Computed values

Within r2SCAN+rVV10, RbICl4 (space group I4/mcm, tetragonal) is found to have a m_e* in the ab plane of 1.9 m_e and an electron effective mass m_e* along the c direction of 0.79 m_e. Na4P2O7 (space group P2_12_12_1, orthorhombic) was studied in r2SCAN, where its electron effective mass m_e* along the c direction equals 0.55 m_e, its m_e* along a equals 0.55 m_e and its conduction-band effective mass along b equals 0.56 m_e. Within r2SCAN+rVV10, IrSe2 (space group P-1, triclinic) is found to have an effective electron mass at 17° to the [1−10] direction of 1.0 m_e, an electron effective mass m* along a direction tilted 23° from the reciprocal axis a* of 1.7 m_e and an electron effective mass at 13° from the normal to the ab plane of 2.0 m_e. C12H14N4O5 (space group P-1) was studied in r2SCAN+rVV10, where its electron effective mass at 18° from the normal to the ab plane equals 5.2 m_e.